Computed values

DFT-r2SCAN predicts that CuGeInS₄ (I4̄) (+1% biaxial strain in the (100) plane) has a volume of 22.6 Å³ per atom.

HSE12 predicts that BeHMgSb (P3m1) has a volume of 15.3 Å³ per atom.